Simulation summary

* CH2CHCHCH2 adsorbed on Rh(211): rev-vdW-DF2 shortest bond from adsorbate C to surface Rh 2.10 Å, longest C-C bond length within the adsorbate 1.44 Å